Calculations on the (1 0 0) surface plane of monoclinic Zr4AgCu (space group C2/m) (11.4 Å film) with DFT-r2SCAN yield a density of states within about 0.2 eV of the Fermi level of 1.367 states/eV per atom. Calculations on rubidium at the cesium position (RbCs) in tetragonal CsCd4As3 (space group P4/mmm) (1 in 4) with DFT-r2SCAN yield a substitution energy of 0.20 eV.